{"formula": "SnB2S4", "sg": "Cccm, No. 66", "xc": "r2SCAN", "density [g/cm³]": 3.40}